Computed values

the gas-phase protolysis Pt(NH2)F5 + NH3 → Pt(NH2)2F4 + HF; transition-state theory with Eckart tunneling on ωB97M-V//ωB97X-D3(BJ) (remark: this method missed its lab check on rates; needs a change of spin, so may be far slower; overstated, as the saddle lies below the reactants; a path in another spin may be far faster; strong spin-orbit coupling is left out); log10 reaction probability per collision (100 °C, triplet channel, high-pressure limit): -2.0; log10 reaction probability per collision (200 °C, triplet channel, high-pressure limit): -2.2; log10 reaction probability per collision (300 °C, triplet channel, high-pressure limit): -2.3; log10 reaction probability per collision (400 °C, triplet channel, high-pressure limit): -2.4
FeAl in Pm-3m, (100) surface, 17.0 Å slab, cut between atomic planes 1.42 Å apart, with Fe outermost on one side and Al on the other, reconstructed in a cell of 5.68 × 5.68 Å, on the side cut with Fe outermost, for the Al atom 1.73 Å below the outermost atom; r2SCAN (remark: a lower, probably false magnetic state was set aside); Bader charge: 1.97 e; closest Al-Fe contact: 2.35 Å
In2O3 in the Ia-3 structure with 3.12% substitution of In by Mo (9.5×10²⁰ cm⁻³), dopants: neutral and periodic, site neighbors: 6 O, lattice: undoped r2SCAN, site symmetry: -3, SOC: off; TASK on r²SCAN geometries (remark: not checked against measurements; another form is close in energy, and other methods may prefer it); change in VBM energy due to doping, with the host atom cores as reference: -0.024 eV; unfolded spectral weight of the valence band maximum: 92 %; molybdenum character of the valence band edge: 0.2 %; valence-band-edge spin splitting ΔEv (minority − majority): 0.009 eV; conduction-band shift ΔEc relative to the undoped crystal, aligned at the host cores: 0.099 eV; fraction of spectral weight preserved at the conduction band edge: 87 %
amorphous oxide with a metal composition of In:Ga:Zn = 2:1:3, O atom (bonded to 1 In and 2 Ga; 3.28 Å from the defect) at interstitial H (charge +1; as a hydroxyl; nearest metals Zn at 2.4 Å, Zn at 2.5 Å, Zn at 2.6 Å, Ga at 2.9 Å and Zn at 3.2 Å); HSE06 on r²SCAN geometries (remark: such values missed their lab check; a learned potential made the glass; includes a lasting rearrangement of the glass); ¹⁷O NMR quadrupolar coupling parameter C_Q: 4.58 MHz
amorphous oxide of In and Zn in the atomic ratio 2:1, In atom (bonded to 5 O and 1 H; to 5 O without the defect; 2.15 Å from the defect) at two interstitial H from a split H2 (charge 0; as one H on metal and a hydroxyl; the metals nearest to either H are Zn at 1.7 Å, In at 2.1 Å, In at 2.6 Å, In at 2.8 Å and In at 2.9 Å); LAK on r²SCAN geometries (remark: such values missed their lab check, which had only other elements; a learned potential made the glass); nuclear quadrupole interaction constant C_Q(¹¹⁵In): 152 MHz
OH-terminated α-cristobalite SiO2(101) with 4.9 OH nm⁻² as single silanols, reaction O-Sn(iPr)(NMe2)2* + NH3 → O-Sn(iPr)(NH2)(NMe2)* + HNMe2 (co-reactant's ligand exchange; following O-H* + Sn(iPr)(NMe2)3 → O-Sn(iPr)(NMe2)2* + HNMe2; the grafted Sn is bonded to one O of the surface), simulation cell of area 1.63 nm²; r²SCAN+rVV10 (remark: the saddle covers only part of the step; charges from the smooth valence density); transition-state Bader charge of the reacting oxygen atom: -1.51 e; transition-state Bader charge of the reacting tin atom: 1.99 e
dissociation of adsorbed MoOCl3 into adsorbed MoCl3 and O on H-precovered Mo(110) (10.7 H atoms per nm²), A = 1.12 nm²; harmonic transition-state theory on RPBE//rev-vdW-DF2 (remark: it may split as it lands; may be too fast, as any rise to the separated fragments isn't counted); log10(k1/s⁻¹), forward step, T = 200 °C: 10.3; log10(k1/s⁻¹), forward step, T = 300 °C: 10.7; log10(k1/s⁻¹), forward step, T = 400 °C: 11.0
AlAs, substitutional oxygen on the arsenic site, charge state +1, O relaxed off-center; PBEsol (partly with r²SCAN force constants) + T-matrix (remark: not checked against measurements; the defect's scattering is probably a little low; a charged defect's resonance can depend on the cell's size); lowest resonant phonon-scattering frequency, sharp or broad, from the scattering phase shifts: 4.1 THz
O vacancy next to 2 substitutional Y on 2 Hf sites near the amorphous SiO2/monoclinic HfO2(001) interface, 0.2 Å from interface 1 in m-HfO2; HSE06 (remark: one site in one model; a metastable level; this method missed its lab check); trap level Et(-1/-2) above EV of monoclinic HfO2: 3.27 eV
amorphous form of Ga2O3, Ga atom (with a share of the trapped electrons; neighbours O at 1.87, 1.94 and 1.98 Å; nearest metal Ga at 2.43 Å; 1.41 Å from the defect) at an O vacancy (charge 0; the missing O was bonded to 3 Ga; nearest metals Ga at 1.4 Å, Ga at 1.6 Å, Ga at 2.3 Å, Ga at 3.1 Å and Ga at 3.6 Å); r2SCAN (remark: a learned potential made the glass); number of s electrons gained within the atom's sphere on introducing the defect: 0.13
C2H5 on PF3-precovered Rh(111) (3.0 PF3/nm²), A = 1.01 nm²; RPBE//rev-vdW-DF2 (remark: the same calculation in rev-vdW-DF2 missed its lab check on clean surfaces); formation energy (reference species: CH4(g), H2(g)): 1.76 eV; change in adsorption energy relative to the clean surface (positive = weaker binding): 0.01 eV
amorphous oxide with a metal composition of In:Ga:Zn = 3:2:1, O atom (bonded to 2 In and 1 Ga; 1.71 Å from the defect) at interstitial H (charge -1; as a hydroxyl; nearest metals In at 2.5 Å, In at 2.6 Å, Ga at 2.6 Å, In at 2.6 Å and In at 2.8 Å); HSE06 on r²SCAN geometries (remark: such values missed their lab check; a learned potential made the glass; it may ionize in a larger cell; metals trap two of the electrons, and in HSE06 such forms are almost never as stable as charge +1); ¹⁷O NMR quadrupolar coupling parameter C_Q: 4.97 MHz
amorphous Ga-Zn oxide (Ga:Zn = 2:1), O atom (bonded to 2 Ga and 1 Zn; to 2 Ga and 2 Zn without the defect; 2.87 Å from the defect) at an O vacancy (charge +2; the missing O was bonded to 3 Ga; nearest metals Ga at 2.7 Å, Ga at 2.7 Å, Ga at 3.3 Å, Zn at 3.3 Å and Ga at 3.3 Å); LAK on r²SCAN geometries (remark: such values missed their lab check; a learned potential made the glass); ¹⁷O NMR quadrupolar coupling parameter C_Q: 3.75 MHz
GaF3(01-12) (6-fold coordinated site), reaction Ga* + 3 F* + 2 Zn(C2H5)2(g) → Ga vacancy + GaF(C2H5)2(g) + 2 ZnF(C2H5)(g) at a top Ga atom (originally bonded to 6 F), cell area 2.01 nm²; r²SCAN+rVV10 (remark: this method missed its lab check on which materials etch); overall reaction energy per atom removed: 3.78 eV
reactant complex of the gas-phase insertion MoCp2Cl2 + SiF2 → Mo(SiClF2)Cp2Cl, multiplicity: singlet; r²SCAN-D4//ωB97X-D3(BJ) (remark: not checked against measurements); enthalpy relative to the separated reactants at 298 K: -74.8 kJ mol⁻¹
the gas-phase ligand exchange PtF6 + In(CH3)3 → Pt(CH3)F5 + In(CH3)2F; ωB97X-D3(BJ); bond length r(Pt–F) (reactant 1, reacting bond): 1.82 Å; first-reactant Mayer bond order for the Pt–F bond that undergoes reaction: 0.93; q(Pt) (Hirshfeld, reactant 1): 1.05 e; length of the indium–carbon bond that reacts in the second reactant: 2.15 Å; Mayer bond order of the reacting In-C bond in the second reactant: 1.03; Hirshfeld charge on In in the second reactant: 0.60 e